Calculated properties

## NiRu7 (P-6m2)
r²SCAN results
lattice parameter along the a axis: 5.374 Å
lattice constant c: 4.234 Å
theoretical density: 12.02 g cm⁻³
nearest-neighbor distance averaged over all atoms: 2.610 Å
minimum distance from Ru to its nearest neighbors: 2.594 Å
maximum distance from Ru to its first-shell neighbors: 2.777 Å

## Sr₃Zn intermetallic (P4/mmm), +1% biaxial strain in the (001) plane
r²SCAN results
lattice parameter along the a axis: 4.042 Å
lattice constant c: 10.35 Å
theoretical density: 3.223 g cm⁻³
nearest-neighbor distance averaged over all atoms: 3.560 Å
minimum distance from Zn to its nearest neighbors: 3.400 Å
maximum distance from Zn to its first-shell neighbors: 3.400 Å

## Ti₂CrCoPt₂Al₂ (P-4m2)
PBEsol results
lattice parameter along the a axis: 4.243 Å
lattice constant c: 6.044 Å
theoretical density: 9.932 g cm⁻³
nearest-neighbor distance averaged over all atoms: 2.594 Å

## CoCuAl intermetallic (F-43m)
r²SCAN results
lattice parameter along the a axis: 5.479 Å
theoretical density: 6.037 g cm⁻³
nearest-neighbor distance averaged over all atoms: 2.372 Å

## Sr₂AgPd₃Al₄ intermetallic (P-4m2)
r²SCAN results
lattice parameter along the a axis: 4.532 Å
lattice constant c: 9.993 Å
theoretical density: 5.746 g cm⁻³
nearest-neighbor distance averaged over all atoms: 2.712 Å

## La₂Pt intermetallic (Pnma)
r²SCAN results
lattice parameter along the a axis: 7.394 Å
lattice constant b: 5.098 Å
lattice constant c: 9.201 Å
theoretical density: 9.056 g cm⁻³
nearest-neighbor distance averaged over all atoms: 2.904 Å

## AuAgC₄N₄ (P2/c)
PBEsol results
lattice parameter along the a axis: 5.854 Å
lattice constant b: 5.453 Å
lattice constant c: 12.97 Å
theoretical density: 3.467 g cm⁻³
nearest-neighbor distance averaged over all atoms: 1.345 Å
β (conventional cell): 108.9 deg

## Ti₂PtAl₃ intermetallic (Cmmm)
r²SCAN results
lattice parameter along the a axis: 3.811 Å
lattice constant b: 12.05 Å
lattice constant c: 4.009 Å
theoretical density: 6.706 g cm⁻³
nearest-neighbor distance averaged over all atoms: 2.743 Å

## LaTiTaO6 (P-31c)
HSE06 results
lattice parameter along the a axis: 5.206 Å
lattice constant c: 10.33 Å
theoretical density: 6.354 g cm⁻³
nearest-neighbor distance averaged over all atoms: 2.014 Å

## hafnium tungsten titanium silicide (HfWTi₂Si₄) (Pmm2), at 12 GPa
r²SCAN results
lattice parameter along the a axis: 2.982 Å
lattice constant b: 8.107 Å
lattice constant c: 4.769 Å
theoretical density: 8.216 g cm⁻³
nearest-neighbor distance averaged over all atoms: 2.581 Å
minimum distance from Ti to its nearest neighbors: 2.548 Å

## RhCo3Al4 (P4/mmm), +1.5% uniaxial strain along [001]
r²SCAN results
lattice parameter along the a axis: 2.856 Å
lattice constant c: 11.61 Å
theoretical density: 6.800 g cm⁻³
nearest-neighbor distance averaged over all atoms: 2.473 Å
minimum distance from Rh to its nearest neighbors: 2.556 Å
maximum distance from Rh to its first-shell neighbors: 2.970 Å

## ordered V₃Ge₀.₅Sn₀.₅ (Pm-3), at 6 GPa
r²SCAN results
lattice parameter along the a axis: 4.794 Å
theoretical density: 7.490 g cm⁻³
nearest-neighbor distance averaged over all atoms: 2.388 Å
mean Sn-site bond distance (CN = 12): 2.704 Å